First-principles data

We ran r2SCAN+rVV10, from the Fermi surface on BaTi4Se8 (R-3m) and found that its mean plasma frequency is 1.73 eV.
We ran r2SCAN, from the Fermi surface on SmTi4N6 (No. 63) and found that its mean plasma frequency is 2.52 eV.
When HfTi3N4 (Cmmm) is calculated with r2SCAN, from the Fermi surface, the mean plasma frequency is 6.80 eV.
When Zr2Ir2In (P4/mbm) is calculated with r2SCAN, from the Fermi surface, the mean plasma frequency is 4.26 eV.
When Mg2CoAl8 (P4/mmm) is calculated with r2SCAN, from the Fermi surface, the mean plasma frequency is 5.86 eV.
We ran r2SCAN+rVV10, from the Fermi surface on Ba2Ag2Sn (No. 15) and found that its mean plasma frequency is 0.89 eV.
When Cu3SbSe4 (I-42m) is calculated with r2SCAN, from the Fermi surface, the mean plasma frequency is 1.77 eV.
We ran r2SCAN, from the Fermi surface on Ti2AlSi3 (No. 38) and found that its mean plasma frequency is 3.29 eV.